First-principles data

Calculations on B on the Si site paired with P on the Si site (B_Si–P_Si) in beta-Si3N4 (P6_3/m, no. 176) (charge -1, spin 1/2, about C1 symmetry, nucleus: N with 1 P at 1.72 Å and 2 Si at 1.74 to 1.75 Å, 1.72 Å from the atom with the most spin) with r²SCAN on HSE06 geometries (remark: this charge is never the stable one) yield a C_Q(¹⁴N) of -3.18 MHz and a ∫(ρ↑ − ρ↓) dV over the atom's Voronoi cell of 0.073 electrons.